{"formula": "Hf2ZrS6", "sg": "C2/m", "case": "2D form, 2 layers", "xc": "PBE+rVV10L", "ionisation energy [eV]": 6.35}
{"formula": "Si5C3", "sg": "P-43m", "xc": "HSE", "calculated gap between the highest occupied and lowest unoccupied levels [eV]": 0.000}
{"formula": "w-BN", "sg": "P63mc", "case": "neutral B vacancy defect, 36-atom cell", "xc": "GGA-PBE", "remark": "doubtful: the moment doesn't fit the electron count, so bands are partly filled on this k-mesh", "net magnetic moment of the simulation cell (spin only) [μB]": 1.875, "largest local magnetic moment (spin contribution) [μB]": 0.437}
{"formula": "3C-SiC", "sg": "F-43m", "case": "(110) surface, 4.6 Å film, hydrogen-capped", "xc": "HSE06@PBE", "calculated bandgap [eV]": 3.70, "expt.": "bulk SiC (3C, F-43m): band gap = 2.2 eV (bulk)"}
{"formula": "spinel LiTi2S4", "case": "neutral antisite Ti on the Li sublattice, 28-atom cell, from the pure elements", "xc": "GGA-PBEsol", "formation energy E_f [eV]": 0.75}
{"formula": "ZrTiO4", "sg": "P21", "case": "(001) surface, 10.3 Å film", "xc": "PET-OMat-S (machine-learned potential)", "surface energy γ [J/m^2]": 2.14}
{"formula": "FeNiAs4", "sg": "R-3m", "case": "P-on-As substitution (4-fold site), 1 in 16", "xc": "GGA-PBEsol", "density of states N(E) averaged over approximately EF ± 0.4 eV [states/eV per atom]": 0.572}
{"formula": "AgCu2Sn", "sg": "Cmcm", "case": "(001) facet, 11.0 Å film", "xc": "GGA-PBEsol", "density of states N(E) averaged over approximately EF ± 0.2 eV [states/eV per atom]": 0.348}